formula & symmetry & case & theory & remark & result \\
\hline
hydroxylated (0001) slab of wurtzite ZnO (bridging OH: 5.6 nm⁻²) & - & surface O atom (bonded to H and Zn, and to B of the adsorbate; donating an H bond to O; 0.6 Å above the adsorbate-free surface's top heavy atom) beside intact adsorbed BF3, adsorbed at an areal density of 0.92/nm² & r2SCAN on r2SCAN+rVV10 geometries & the slab has an unscreened polarization field; a bond of the surface opens & ground-state Bader charge of O -1.46 e; final-state partial charge on O from Bader analysis, including the charge of the core hole -0.85 e \\
(101) surface of α-cristobalite SiO2 with OCH3 at a coverage of 4.9 nm⁻² & - & O atom (in HO2; bonded to H and O; donating an H bond to O) of reacted O2 (turned into HO2 (with H from the slab, on C)), adsorbed at an areal density of 0.61/nm² & r2SCAN on r2SCAN+rVV10 geometries & other products may be lower; less sure, as electrons probably drifted into a level that the hole pulls down & final-state partial charge on O from Bader analysis, including the charge of the core hole -0.40 e; number of electrons gained by the adsorbate on core-hole formation from Bader analysis, which overestimates the charge transfer 0.32 \\
m-ZrO2 & - & (Ge(Zr)–Ca(Zr)) defect complex, net charge -2 e & DFT (r2SCAN) & - & net atomic charge from Bader analysis for one O atom 0.9 Å from the center of the defect -1.32 e; net atomic charge from Bader analysis for one O atom 2.2 Å from the center of the defect -1.30 e; net atomic charge from Bader analysis for one O atom 2.4 Å from the center of the defect -1.31 e; net atomic charge from Bader analysis for one O atom 2.5 Å from the center of the defect -1.36 e; net atomic charge from Bader analysis for one Zr atom 2.9 Å from the center of the defect 2.65 e; net atomic charge from Bader analysis for one Zr atom 3.0 Å from the center of the defect 2.66 e \\
amorphous HfO2 with 6.7 F atoms/nm² & - & surface O atom (bonded to 4 Hf; 3.6 Å below the adsorbate-free surface's top heavy atom) beside intact adsorbed HfCl4, adsorbed at an areal density of 0.84/nm² & r2SCAN on r2SCAN+rVV10 geometries & one small patch, and a learned potential made the glass; the surface is metastable, as it has a lower form; a bond of the surface opens & ground-state Bader charge of O -1.31 e; final-state partial charge on O from Bader analysis, including the charge of the core hole -0.80 e \\
(0001) face of hexagonal-phase La2O3 after hydroxylation, with OH at an areal density of 10.0 nm⁻² & - & surface O atom (bonded to 3 La, and to B of the adsorbate; 0.8 Å below the adsorbate-free surface's top heavy atom) beside reacted B2H6 (rearranged), adsorbed at an areal density of 0.83/nm² & r2SCAN on r2SCAN+rVV10 geometries & one of several forms of this termination; the surface is metastable, as it has a lower form; other products may be lower & ground-state Bader charge of O -1.53 e \\
beta-Ga2O3 & C2/m & In on Ga's site next to Sn on Ga's site, charge +1, on the Ga site with 6 O at 1.94 to 2.07 Å & DFT (r2SCAN) & - & net atomic charge from Bader analysis for one O atom 3.4 Å from the center of the defect -1.29 e; average net Bader charge of 2 gallium atoms at a distance of 4.1 Å from the defect centre 2.00 e \\
m-phase HfO2(001) contacted on both sides by Ti3AlC(001) & - & O atom (bonded to 3 Hf at 2.01 to 2.12 Å; 2.9 Å from the defect's centre; 3.4 Å into the monoclinic HfO2(001) from the electrode's outer plane) at N on O's site (1.7 Å into the monoclinic HfO2(001) from the electrode's outer plane) in a stack & DFT (r2SCAN) & one small model of the interface; atoms move off their sites; the stack's own moments are left out & ground-state Bader charge of O -1.34 e; increase in electron population on the core-hole atom from states within about 1 eV of the Fermi energy 0.00 \\
ZrSiO4 & I41/amd & P on Si's site next to a vacancy of O, charge -3 & DFT (r2SCAN) & - & net atomic charge from Bader analysis for one O atom 3.3 Å from the center of the defect -1.49 e; net atomic charge from Bader analysis for one Si atom 3.4 Å from the center of the defect 3.18 e; average net Bader charge of 2 oxygen atoms at a distance of 3.4 Å from the defect centre -1.50 e; net atomic charge from Bader analysis for one O atom 3.5 Å from the center of the defect -1.52 e; net atomic charge from Bader analysis for one O atom 3.8 Å from the center of the defect -1.49 e; net atomic charge from Bader analysis for one O atom 3.9 Å from the center of the defect -1.50 e \\
uncovered (111) face of iridium & - & O atom (in C5O5W; bonded to C; O-C 1.17 Å; one of 2 alike) of the adsorbed product of the step W(CO)6 → W(CO)5* + CO*, adsorbed at an areal density of 0.98/nm² & r2SCAN on r2SCAN+rVV10 geometries & the product may have lower forms & ground-state Bader charge of O -1.13 e; final-state partial charge on O from Bader analysis, including the charge of the core hole -0.73 e; number of electrons gained by the adsorbate on core-hole formation from Bader analysis, which overestimates the charge transfer 0.85 \\
MgO & - & Sc(Mg), charge +1, atom: O with 1 Sc at 2.10 Å and 5 Mg at 2.12 to 2.14 Å, 2.1 Å from the defect & DFT (r2SCAN) & - & ground-state Bader charge of O -1.60 e; O Bader charge variation ΔQ with respect to the perfect lattice 0.07 e \\
hydroxylated rutile SnO2(110) (OH_t 4.7 nm⁻², OH_br 4.7 nm⁻²) & - & surface O atom (bonded to 2 Sn, and to Zn of the adsorbate; 0.7 Å below the adsorbate-free surface's top heavy atom; one of 2 alike) beside the adsorbed product of the step O-H* + O-ZnEt* → (O)2Zn* + C2H6 (earlier: ZnEt2 binds at O-H and loses Et as C2H6), adsorbed at an areal density of 0.78/nm² & r2SCAN on r2SCAN+rVV10 geometries & the product may have lower forms & ground-state Bader charge of O -1.26 e; final-state partial charge on O from Bader analysis, including the charge of the core hole -0.78 e \\
a-InGaZnO4 (6.9 OH/nm²) & - & surface O atom (bonded to H and In, and to Pt of the adsorbate; level with the adsorbate-free surface's top heavy atom) beside intact adsorbed Pt(MeCp)Me3, adsorbed at an areal density of 0.86/nm² & r2SCAN on r2SCAN+rVV10 geometries & one small patch, and a learned potential made the glass; the surface is metastable, as it has a lower form; partly dissociated, with a bond stretched by over 18%; a bond of the surface opens & ground-state Bader charge of O -1.24 e; final-state partial charge on O from Bader analysis, including the charge of the core hole -1.05 e \\
bixbyite Sc2O3 & - & (V(O)–Al(Sc)) defect complex, charge +2, on the Sc site with 6 O at 2.08 to 2.16 Å, atom: O with 1 Al at 1.92 Å and 3 Sc at 2.07 to 2.27 Å, 1.9 Å from the defect & DFT (r2SCAN) & - & ground-state Bader charge of O -1.50 e; O Bader charge variation ΔQ with respect to the perfect lattice -0.12 e \\
bare bixbyite Y2O3(111) & - & surface O atom (bonded to H and 3 Y; 0.2 Å above the adsorbate-free surface's top heavy atom) beside reacted acetylacetone (enol) (split into C5H7O2 (on Y) and H (on O)), coverage 0.52 per nm² & r2SCAN on r2SCAN+rVV10 geometries & other products may be lower & ground-state Bader charge of O -1.41 e; final-state partial charge on O from Bader analysis, including the charge of the core hole -0.88 e \\
W(110)–monoclinic HfO2(010)–W(110) junction with O added at an areal density of 5.6 nm⁻² & - & O atom (bonded to 1 W at 1.99 Å and 2 Hf at 2.09 to 2.14 Å; 2.2 Å from the defect's centre; 2.1 Å into the monoclinic HfO2(010) from the electrode's outer plane) at an O vacancy (1.8 Å into the monoclinic HfO2(010) from the electrode's outer plane) in a stack & DFT (r2SCAN) & one small model of the interface & ground-state Bader charge of O -1.30 e; increase in electron population on the core-hole atom from states within about 1 eV of the Fermi energy -0.03 \\
NiSi & Pnma, No. 62 & O(i), another low-energy site, O with 2 Si and 1 Ni neighbors, 1.32 Å from the nearest ideal Si lattice position & DFT (r2SCAN) & - & net Bader charge of oxygen -1.60 e; QTAIM atomic basin volume of O 9.9 Å³ \\